| formula | space group | case | theory | remark | result |
|---|---|---|---|---|---|
| SiO₂ (amorphous, surface OH: 4.1 nm⁻²) | - | band of the rock of CH2 bonded to C and N (mixed with the rock of CH3 bonded to C; 2 modes per cell) at the reacting site after the step O-H* + O-Hf(NEtMe)3* → (O)2Hf(NEtMe)2* + HNEtMe (earlier: Hf(NEtMe)4 binds at O-H and loses NEtMe as HNEtMe), 1.5 nm² supercell | PBEsol | not checked against measurements; one small patch, and a learned potential made the glass; the product may have lower forms; rough, from few k-points | infrared intensity (per cell, summed over both in-plane directions) 9.5 km/mol |
| bare C54-TiSi2(001) | - | tricarbonyl(trimethylenemethane)ruthenium adsorbed on a full inhibitor layer of acetic acid (bound by AcOH → C2H3O2* + H*; 3.2 per nm²), less one molecule per cell,, 1.57 nm² cell, gas at 10 Pa | transition-state theory on r2SCAN+rVV10 | not checked against measurements; the slab has a lower form; with estimated vibrations | log10 of the equilibrium fractional coverage by the intact molecule, ignoring reactions (250 °C) -9.3 |
| amorphous In-Ga-Zn-O (In:Ga:Zn = 5:1:3) | - | O atom (neighbours Zn at 2.02 Å (which has 4 O), Zn at 2.06 Å (4 O), In at 2.20 Å (6 O)), defect-free, melt-quenched sample 3, broadened by 1 eV, energy scale aligned to the experimental peak of ZnO | LAK with a full core hole on r2SCAN geometries | such values missed their lab check; a learned potential made the glass | onset of the O K-edge absorption (where the cross-section reaches 0.25 Mb) 530.78 eV; centroid of the O K-edge absorption (over 528 to 548 eV) 538.21 eV; peak energy of the O K-edge absorption (1st of 3 peaks) 533.0 eV; peak energy of the O K-edge absorption (2nd of 3 peaks) 536.6 eV; peak energy of the O K-edge absorption (3rd of 3 peaks) 541.1 eV |
| N occupying the oxygen site in amorphous 2:1:3 In-Ga-Zn oxide | - | local environment of the original O: three In–O bonds (2.10, 2.10, 2.26 Å), one Zn–O bond (2.17 Å) | DD-PBE0 | a learned potential made the glass; not checked against measurements, and a related check on crystals missed; one site in one model | reaction energy of filling the O vacancy (negative if favourable) (from ½N2, charge 0 when empty and -1 when filled, Fermi level at the conduction band minimum) 0.31 eV; reaction energy of filling the O vacancy (negative if favourable) (from ½N2, charge +2 when empty and -1 when filled, Fermi level at the conduction band minimum) 0.51 eV |
| gaseous GeMe(OH)3⁺ | - | doublet, cation of: trihydroxy(methyl)germane | ωB97X-D3(BJ) | - | Hirshfeld charge on the Ge atom 0.75 e; Hirshfeld charge on the methyl ligand 0.33 e; Hirshfeld charge on each hydroxo ligand -0.03 e; Hirshfeld spin population on the Ge atom 0.13; Hirshfeld spin population on the methyl ligand 0.63; Hirshfeld spin population on each hydroxo ligand 0.08 |
| monoclinic (P21/c) ZrO2 with Te on 12.5% of the cation sites | - | stress-free, one quasi-random Zr28Te4O64 cell | r2SCAN | not checked against measurements | shortest edge of the pseudocubic cell 5.196 Å; middle edge of the pseudocubic cell 5.225 Å; longest edge of the pseudocubic cell 5.398 Å |
| EtSH adsorbed on Si(111), with one Cl on each top Si atom | - | associative (non-dissociative) adsorption at 0.87 nm⁻² | r2SCAN+rVV10 | - | net Bader charge on the adsorbate 0.01 e; vacuum level shift on adsorption 0.19 eV |
| pristine Cu(111) | - | bis(cyclopentadienyl)cobalt adsorbed on a full inhibitor layer of aniline (bound by aniline → C6H6N* + ½ H2; 5.4 per nm²), less one molecule per cell,, 1.48 nm² slab cell, gas phase at 10 Pa | transition-state theory on optB88-vdW//r2SCAN+rVV10 | not checked against measurements; with estimated vibrations | log10 of the equilibrium fractional coverage by the intact molecule, ignoring reactions (250 °C) -4.1 |
| Ir(CH₂CHCH₂)₃_ad → Ir(CH₂CHCH₂)₂(CH₂CHCH)_ad + H_ad on IrSi (011) (Si-terminated, axes b < a < c) | - | - | RPBE//rev-vdW-DF2 | - | activation barrier from the adsorbed reactant 1.16 eV; energy of the transition state relative to the gas-phase reactant 0.50 eV |
| trigonal tellurium | P3₁21 | substitutional carbon (CTe) | r2SCAN+rVV10 with HSE06 band edges | a further charge may be stable; a charge may not be stable; this method missed its lab check | lowest stable charge -2 e |
| water interstitial (H2O or 2 OH) in a-InGaZnO₄ (quench rate 3 K ps⁻¹) | - | mean over sites beside voids, Fermi level at the conduction band minimum, against water vapour | HSE06 | a learned potential made the glass; not checked against measurements, and a related check on crystals missed; without dispersion | formation energy (charge 0, as two hydroxyls) -0.87 eV; formation energy (charge 0, as a whole molecule) -0.25 eV |
| amorphous Si₃N₄ film surface with NH₂ and NH site densities of 4.3 and 4.3 nm⁻², respectively | - | reaction [C5H7O2]* + MoOF4 → F* + [C5H7O2]MoOF3 at a full inhibitor layer of acetylacetone (enol) (bound by Hacac + NH2* → C5H7O2* + NH3; 3.4 per nm²), 1.16 nm² surface unit cell | r2SCAN+rVV10 | not checked against measurements; its edge-sharing tetrahedra may be unusually reactive; one patch of a glass that a learned potential made; the slab has a lower form | transition-state energy (relative to the separated reactants) 1.87 eV; activation barrier (from the adsorbed state) 3.18 eV; reaction energy (from the separated reactants to the adsorbed products) -0.76 eV; reaction energy (from the separated reactants to the separated products) -0.81 eV |
| amorphous InZnO_x (In/Zn = 1/3) | - | Zn atom (bonded to 4 O; 2.82 Å from the defect) at an O vacancy holding two H (charge +2; as one H on metal and a hydroxyl; the missing O was bonded to 2 In and 2 Zn; nearest metals Zn at 1.8 Å, Zn at 2.3 Å, In at 2.5 Å, In at 2.6 Å and Zn at 2.8 Å) | r2SCAN | such values missed their lab check; a learned potential made the glass; the sign means little, as η is near 1 | quadrupole coupling C_Q of ⁶⁷Zn -21.7 MHz; field-gradient asymmetry η 1 |
| m-HfO₂(-111)-supported Au_5 cluster (bare support) | - | - | r2SCAN+rVV10 | this method missed its lab check; reactions weren't searched for, so a lower one may exist | energy of a form that breaks surface bonds, relative to the lowest intact form -0.15 eV |
| gas-phase ion-pair formation e⁻ + SnH2(OMe)2 → SnH(OMe)2⁺ + H⁻ + e⁻ | - | - | CCSD(T)//ωB97X-D3(BJ) | not checked against measurements | thermochemical threshold energy at 0 K 9.70 eV |
| anatase TiO2 with 1 Er for Ti and 1 Ta for Ti in 8 formula units | - | lowest arrangement found, stress-free, space group P1, the ideal anatase cell's axes a ≤ b | PBEsol on r2SCAN+rVV10 geometries | not checked against measurements | mean Born effective charge of Ta along a 8.74 e; mean Born effective charge of Ta along b 7.19 e; mean Born effective charge of Ta along c 6.96 e; mean Born effective charge of O along a -3.15 e; mean Born effective charge of O along b -3.04 e; mean Born effective charge of O along c -2.68 e |